## CoOsF6 (R-3), (11-20) surface, 7.8 Å film
HSE06 results
largest on-site spin moment: 2.721 Bohr magnetons

## tetragonal Ca2RhPd3Ge4 (P-4m2, tetragonal), palladium-site lithium (5-fold site), 16.7% Li doping
r2SCAN results
remark: doubtful: the k-mesh, or the interpolation on it, may be too coarse
unit-cell edge length a: 4.156 angstrom
c: 10.63 angstrom